{"formula": "SrCaZnSb2(1 0 0) surface", "sg": "Cmc21, no. 36", "case": "top layer SrCaZnSb2, then SrCaZnSb2", "xc": "r2SCAN+rVV10", "γ_surf [J/m²]": 0.9}
{"formula": "GaAs", "case": "O_As-Se_As associate", "xc": "HSE06 hybrid DFT", "binding energy Eb for O_As (q = +1) + Se_As (q = +1) → (O_As-Se_As) (q = +2) (energy released on pairing) [eV]": -0.16}
{"formula": "C10H8Er2N4O14S", "sg": "C2/c", "xc": "r2SCAN+rVV10", "monolayer thickness between outermost atomic centers [Å]": 10.92, "interlayer d-spacing of the bulk [Å]": 9.89, "minimum interatomic separation between neighbouring layers [Å]": 1.65}
{"formula": "HfS2", "sg": "Fd-3m", "case": "P on S's site", "xc": "r2SCAN with HSE06 band edges", "remark": "further charges may be stable", "(-1/+3) defect level above the top of the valence band [eV]": 0.75, "(-1/+3) defect level below the bottom of the conduction band [eV]": 0.68}